LDA predicts that tetragonal MnNNi2Pt (P4/mmm) has a volume of 11 Å³/atom.